First-principles data

Calculations on the point defect C_{i} in zinc-blende BP [#216] (q = +1, 1 unpaired spin, defect density 1e20 cm⁻³, without phonon-carrier scattering) with HSE06 (partly with r²SCAN force constants) + T-matrix and Boltzmann transport (remark: the same calculation in r2SCAN missed its lab check on dopants that give free carriers; leaves out scattering by the defect's spin or reorientation; from a small supercell, whose images affect the defect strongly) yield a lattice thermal conductivity at 300 K (with only the defect's force-constant change, as if it had no mass) of 217 W/(m K).
With r²SCAN + T-matrix and Boltzmann transport, we obtain for the point defect Ta_{Si} in diamond cubic Si (charge state -1, 2 unpaired electrons, free-carrier scattering neglected) (remark: this method missed its lab check on dopants that give free carriers; leaves out scattering by the defect's spin or reorientation) a lattice thermal conductivity at 300 K (1e17 defects/cm³) of 163 W/(m K), a lattice thermal conductivity at 300 K (1e18 defects/cm³) of 152 W/(m K), a lattice thermal conductivity at 300 K (1e19 defects/cm³) of 116 W/(m K) and a lattice thermal conductivity at 300 K (1e20 defects/cm³) of 53.3 W/(m K).
Calculations on the point defect Al_{In} in GaInZnO4 [#160] (ordered structure, neutral defects, concentration 1 × 10²⁰ cm⁻³, directionally averaged) with HSE06 (partly with r²SCAN force constants) + T-matrix and Boltzmann transport (remark: the same calculation in r2SCAN missed its lab check; the real, disordered material conducts heat much less well) yield a lattice thermal conductivity at 300 K (with only the defect's mass change) of 23.7 W/(m K) and a lattice thermal conductivity at 300 K (with only the defect's force-constant change) of 24.5 W/(m K).
Calculations on V on Al's site in zinc-blende AlAs [F-43m] (neutral, 2 unpaired electrons) with PBEsol (partly with r²SCAN force constants) + T-matrix and Boltzmann transport (remark: the same calculation in r2SCAN missed its lab check; leaves out scattering by the defect's spin or reorientation) yield a lattice thermal conductivity at 300 K (1e17 defects/cm³) of 70.5 W/(m K), a lattice thermal conductivity at 300 K (1e18 defects/cm³) of 70.0 W/(m K), a lattice thermal conductivity at 300 K (1e19 defects/cm³) of 65.6 W/(m K), a lattice thermal conductivity at 300 K (1e20 defects/cm³) of 44.8 W/(m K) and a lattice thermal conductivity at 300 K (1e21 defects/cm³) of 18.8 W/(m K).
Calculations on the point defect Si_{N} in c-BN (charge state +2, 3 unpaired electrons, free-carrier scattering neglected) with r²SCAN + T-matrix and Boltzmann transport (remark: this method missed its lab check on dopants that give free carriers; the defect's scattering is probably a little low; leaves out scattering by the defect's spin or reorientation) yield a lattice thermal conductivity at 300 K (1e17 defects/cm³) of 812 W/(m K), a lattice thermal conductivity at 300 K (1e18 defects/cm³) of 793 W/(m K), a lattice thermal conductivity at 300 K (1e19 defects/cm³) of 683 W/(m K), a lattice thermal conductivity at 300 K (1e20 defects/cm³) of 405 W/(m K) and a lattice thermal conductivity at 300 K (1e21 defects/cm³) of 170 W/(m K).
With r²SCAN + T-matrix and Boltzmann transport, we obtain for the point defect P_{Ga} in α-Ga2O3 (isotropic average, with 1e20 neutral defects per cm³) (remark: this method missed its lab check) a lattice thermal conductivity at 300 K (free paths limited by boundaries to 20 nm) of 5.37 W/(m K), a lattice thermal conductivity at 300 K (free paths limited by boundaries to 100 nm) of 8.08 W/(m K) and a lattice thermal conductivity at 300 K (free paths limited by boundaries to 1000 nm) of 11.8 W/(m K).
Calculations on the point defect H_{N} in wurtzite AlN [#186] (q = 0, H displaced into an interstitial–vacancy-like geometry, n_def = 1 × 10²⁰ cm⁻³, isotropic average) with r²SCAN + T-matrix and Boltzmann transport (remark: this method missed its lab check) yield a lattice thermal conductivity at 300 K (with only the defect's mass change) of 325 W/(m K) and a lattice thermal conductivity at 300 K (with only the defect's force-constant change) of 134 W/(m K).
Calculations on Ba on Si's site in 3C-SiC [F-43m] (charge +2, 4 unpaired electrons, no free-carrier scattering, 1e20 defects/cm³) with PBEsol (partly with r²SCAN force constants) + T-matrix and Boltzmann transport (remark: the same calculation in r2SCAN missed its lab check on dopants that give free carriers; leaves out scattering by the defect's spin or reorientation; may not be converged in the phonon mesh) yield a lattice thermal conductivity at 300 K (with only the defect's mass change) of 183 W/(m K).
Calculations on Sb on Al's site in alpha-Al2O3 [R-3c] (neutral, 1e20 defects/cm³, averaged over directions) with r²SCAN + T-matrix and Boltzmann transport (remark: this method missed its lab check; may not be converged in the phonon mesh) yield a lattice thermal conductivity at 300 K (free paths limited by boundaries to 20 nm) of 10.5 W/(m K), a lattice thermal conductivity at 300 K (free paths limited by boundaries to 100 nm) of 15.7 W/(m K) and a lattice thermal conductivity at 300 K (free paths limited by boundaries to 1000 nm) of 22.0 W/(m K).
Calculations on the point defect Zr_{In} in cubic InAs [#216] (charge state +1, free-carrier scattering neglected, defect concentration 1 × 10²⁰ cm⁻³) with r²SCAN + T-matrix and Boltzmann transport (remark: this method missed its lab check on dopants that give free carriers; the host's gap nearly or wholly closes in this functional) yield a lattice thermal conductivity at 300 K (with only the defect's mass change) of 23.3 W/(m K).
Calculations on the point defect P_{O} in periclase (MgO) (charge state -1, free-carrier scattering neglected, defect concentration 1 × 10²⁰ cm⁻³) with r²SCAN + T-matrix and Boltzmann transport (remark: this method missed its lab check on dopants that give free carriers) yield a lattice thermal conductivity at 300 K (with only the defect's mass change) of 51.4 W/(m K).
With r²SCAN + T-matrix and Boltzmann transport, we obtain for the point defect Zn_{Ge} in zinc-blende Ge0.5Si0.5 (ordered host, 1×10²⁰ defects per cm³ in charge state -2, excluding free-carrier scattering) (remark: this method missed its lab check on dopants that give free carriers; the real, disordered material conducts heat much less well) a lattice thermal conductivity at 300 K (free paths limited by boundaries to 20 nm) of 9.07 W/(m K), a lattice thermal conductivity at 300 K (free paths limited by boundaries to 100 nm) of 21.9 W/(m K) and a lattice thermal conductivity at 300 K (free paths limited by boundaries to 1000 nm) of 49.1 W/(m K).
With HSE06 (partly with r²SCAN force constants) + T-matrix and Boltzmann transport, we obtain for Co on In's site in bixbyite In2O3 [Ia-3] (S6-symmetric In site, neutral, 1e20 defects/cm³) (remark: the same calculation in r2SCAN missed its lab check) a lattice thermal conductivity at 300 K (free paths limited by boundaries to 20 nm) of 3.63 W/(m K), a lattice thermal conductivity at 300 K (free paths limited by boundaries to 100 nm) of 5.96 W/(m K) and a lattice thermal conductivity at 300 K (free paths limited by boundaries to 1000 nm) of 9.86 W/(m K).
With HSE06 (partly with r²SCAN force constants) + T-matrix and Boltzmann transport, we obtain for the point defect Zn_{i} in diamond (C) (charge state q = 0) (remark: the same calculation in r2SCAN missed its lab check; from a small supercell, whose images affect the defect strongly) a lattice thermal conductivity at 300 K (1e17 defects/cm³) of 2580 W/(m K), a lattice thermal conductivity at 300 K (1e18 defects/cm³) of 2320 W/(m K), a lattice thermal conductivity at 300 K (1e19 defects/cm³) of 1400 W/(m K) and a lattice thermal conductivity at 300 K (1e20 defects/cm³) of 462 W/(m K).
With HSE06 (partly with r²SCAN force constants) + T-matrix and Boltzmann transport, we obtain for F on N's site in wurtzite GaN [P63mc] (neutral, F relaxed off the site, like an interstitial beside a vacancy, 1e20 defects/cm³) (remark: the same calculation in r2SCAN missed its lab check; rough, as an atom is too loosely held to be harmonic) a lattice thermal conductivity at 300 K (perpendicular to c) of 78.8 W/(m K) and a lattice thermal conductivity at 300 K (along c) of 76.6 W/(m K).
With HSE06 (partly with r²SCAN force constants) + T-matrix and Boltzmann transport, we obtain for the point defect Pt_{Si} in β-Si3N4 (orientational average, Pt in an off-center position, net defect charge -4, free-carrier scattering omitted) (remark: the same calculation in r2SCAN missed its lab check on dopants that give free carriers; the defect's scattering is probably a little low; rough, as it's largely extrapolated to long waves; this method makes the pure crystal's conductivity far too high) a lattice thermal conductivity at 300 K (1e21 defects/cm³) of 12.7 W/(m K).
Calculations on the point defect Cl_{As} in zinc-blende GaAs (neutral, Cl relaxed off-center) with r²SCAN + T-matrix and Boltzmann transport (remark: this method missed its lab check; rough, as an atom is too loosely held to be harmonic) yield a lattice thermal conductivity at 300 K (1e17 defects/cm³) of 42.3 W/(m K), a lattice thermal conductivity at 300 K (1e18 defects/cm³) of 40.3 W/(m K), a lattice thermal conductivity at 300 K (1e19 defects/cm³) of 30.4 W/(m K), a lattice thermal conductivity at 300 K (1e20 defects/cm³) of 13.2 W/(m K) and a lattice thermal conductivity at 300 K (1e21 defects/cm³) of 4.06 W/(m K).
Calculations on the point defect Sb_{Al} in zinc-blende AlP [#216] (neutral point defects, number density 1·10²⁰ cm⁻³) with PBEsol (partly with r²SCAN force constants) + T-matrix and Boltzmann transport (remark: the same calculation in r2SCAN missed its lab check; from a small supercell, whose images affect the defect strongly; the force constants are rough) yield a lattice thermal conductivity at 300 K (free paths limited by boundaries to 20 nm) of 8.68 W/(m K), a lattice thermal conductivity at 300 K (free paths limited by boundaries to 100 nm) of 14.9 W/(m K) and a lattice thermal conductivity at 300 K (free paths limited by boundaries to 1000 nm) of 19.8 W/(m K).
With HSE06 (partly with r²SCAN force constants) + T-matrix and Boltzmann transport, we obtain for interstitial Li in diamond-cubic Ge [Fd-3m] (charge +1, no free-carrier scattering) (remark: the same calculation in r2SCAN missed its lab check on dopants that give free carriers) a lattice thermal conductivity at 300 K (1e17 defects/cm³) of 66.5 W/(m K), a lattice thermal conductivity at 300 K (1e18 defects/cm³) of 66.4 W/(m K), a lattice thermal conductivity at 300 K (1e19 defects/cm³) of 65.6 W/(m K), a lattice thermal conductivity at 300 K (1e20 defects/cm³) of 59.7 W/(m K) and a lattice thermal conductivity at 300 K (1e21 defects/cm³) of 43.1 W/(m K).
Calculations on the point defect Ge_{B} in cubic BAs [#216] (charge state +1, free-carrier scattering neglected, defect concentration 1 × 10²⁰ cm⁻³) with HSE06 (partly with r²SCAN force constants) + T-matrix and Boltzmann transport (remark: the same calculation in r2SCAN missed its lab check on dopants that give free carriers; from a small supercell, whose images affect the defect strongly) yield a lattice thermal conductivity at 300 K (with only the defect's mass change) of 250 W/(m K) and a lattice thermal conductivity at 300 K (with only the defect's force-constant change) of 309 W/(m K).
Calculations on a vacancy on O's site in rutile SnO2 [P42/mnm] (neutral, 1e20 defects/cm³, averaged over directions) with HSE06 (partly with r²SCAN force constants) + T-matrix and Boltzmann transport (remark: the same calculation in r2SCAN missed its lab check; a lower structure may have been missed; this charge state may not be the stable one) yield a lattice thermal conductivity at 300 K (free paths limited by boundaries to 20 nm) of 10.2 W/(m K), a lattice thermal conductivity at 300 K (free paths limited by boundaries to 100 nm) of 16.3 W/(m K) and a lattice thermal conductivity at 300 K (free paths limited by boundaries to 1000 nm) of 22.4 W/(m K).
With HSE06 (partly with r²SCAN force constants) + T-matrix and Boltzmann transport, we obtain for interstitial Ni in AlSb [F-43m] (neutral) (remark: the same calculation in r2SCAN missed its lab check) a lattice thermal conductivity at 300 K (1e17 defects/cm³) of 68.4 W/(m K), a lattice thermal conductivity at 300 K (1e18 defects/cm³) of 67.1 W/(m K), a lattice thermal conductivity at 300 K (1e19 defects/cm³) of 57.3 W/(m K), a lattice thermal conductivity at 300 K (1e20 defects/cm³) of 31.1 W/(m K) and a lattice thermal conductivity at 300 K (1e21 defects/cm³) of 12.2 W/(m K).
Calculations on the point defect La_{Ga} in zinc-blende GaP [#216] (charge state q = 0) with HSE06 (partly with r²SCAN force constants) + T-matrix and Boltzmann transport (remark: the same calculation in r2SCAN missed its lab check; from a small supercell, whose images affect the defect strongly) yield a lattice thermal conductivity at 300 K (1e17 defects/cm³) of 113 W/(m K), a lattice thermal conductivity at 300 K (1e18 defects/cm³) of 105 W/(m K), a lattice thermal conductivity at 300 K (1e19 defects/cm³) of 72.0 W/(m K), a lattice thermal conductivity at 300 K (1e20 defects/cm³) of 29.8 W/(m K) and a lattice thermal conductivity at 300 K (1e21 defects/cm³) of 9.49 W/(m K).
With HSE06 (partly with r²SCAN force constants) + T-matrix and Boltzmann transport, we obtain for Ca on Hf's site in monoclinic HfO2 [P21/c] (charge -2, no free-carrier scattering, 1e20 defects/cm³, averaged over directions) (remark: the same calculation in r2SCAN missed its lab check on dopants that give free carriers; the host's anharmonic force constants fit less well than usual) a lattice thermal conductivity at 300 K (with only the defect's mass change) of 12.3 W/(m K).
With PBEsol (partly with r²SCAN force constants) + T-matrix and Boltzmann transport, we obtain for the point defect Li_{Zn} in wurtzite ZnO [#186] (-1 charge state, 1 × 10²⁰ defects per cm³, excluding scattering by free carriers, isotropic average) (remark: the same calculation in r2SCAN missed its lab check on dopants that give free carriers; the defect's scattering is probably a little low) a lattice thermal conductivity at 300 K (free paths limited by boundaries to 20 nm) of 9.03 W/(m K), a lattice thermal conductivity at 300 K (free paths limited by boundaries to 100 nm) of 17.1 W/(m K) and a lattice thermal conductivity at 300 K (free paths limited by boundaries to 1000 nm) of 28.2 W/(m K).
Calculations on F on N's site in wurtzite InN [P63mc] (charge +2, no free-carrier scattering, 1e20 defects/cm³, averaged over directions) with r²SCAN + T-matrix and Boltzmann transport (remark: this method missed its lab check on dopants that give free carriers; the defect's scattering is probably a little low) yield a lattice thermal conductivity at 300 K (free paths limited by boundaries to 20 nm) of 9.21 W/(m K), a lattice thermal conductivity at 300 K (free paths limited by boundaries to 100 nm) of 18.8 W/(m K) and a lattice thermal conductivity at 300 K (free paths limited by boundaries to 1000 nm) of 33.7 W/(m K).